First-principles data

| Compound | Space group | Functional | Relative change in cell parameter a (%) for a relative volume change of 1% | % change in c per 1% change in cell volume |
|---|---|---|---|---|
| CuPt-ordered Ga2AsP | - | DFT-r2SCAN | 0.34 | 0.33 |
| MgHgTe2 | No. 156 | r²SCAN+rVV10 | 0.34 | 0.33 |
| stannite Cu2CdGeTe4 | - | r²SCAN+rVV10 | 0.32 | 0.35 |
| 6H-strontium manganite | No. 194 | r²SCAN+U | 0.34 | 0.32 |